Simulation summary

crystal, space group, system, functional, bulk modulus B0 [GPa]
TiNbSb, I4/mmm, -, DFT (PBEsol), 134
InAlS2, C2/c, -, r2SCAN meta-GGA, 22
HfZn3, Pm-3m, on the lattice of NbZn3, DFT (PBEsol), 162
TiMnRhSn, F-43m, -, HISS, 208